PET-MAD-S 1.6 (machine-learned potential) gives WSi4C5 (R3m) a bulk modulus of 219 GPa. r²SCAN predicts that Au-site Pb in Ac1 As1 Au1 H1 (P3m1, No. 156) (1 in 8) has a lattice constant a of 4.508 Å, a lattice constant c of 4.700 Å, a mean distance from the doped site to its nearest neighbour of 2.706 Å and a change in volume per atom of 2.615 %. WC predicts that Mo substituting for Mg (site 2 of 2) in clinopyroxene MgGeO3 (C2/c) (25% Mo) (remark: doubtful: the moment doesn't fit the electron count, so bands are partly filled on this k-mesh) has a net spin moment of the cell of 2.669 μB and a largest spin moment on one atom of 1.551 μB. PET-OMat-S (machine-learned potential) predicts that Sr-site Ca (14-fold site) in Bi2 O2 Sr5 (P4/mmm, No. 123) (1 in 20) has a substitution energy of -0.20 eV. r²SCAN predicts that a Co2 Ga4 Ir1 Ni1(10-10) slab (R-3m, No. 166) (5.9 Å film) has a net magnetic moment of 0.37 μB/atom. r2SCAN+SOC gives a neutral Ag-site vacancy (next to 12 Ag) in Ag4 Cu3 (R-3m, No. 166) (28-atom cell) a density of states within about 0.4 eV of the Fermi level of 0.267 states/eV per atom. r2SCAN+D3(BJ) predicts that Hf1 S8 Ta1 V2 (P2/m, No. 10) has a net magnetic moment of 0.24 μB/atom. PBEsol gives C1 Si6 Sn5 (C2, No. 5) a volume of 23.1 Å³/atom.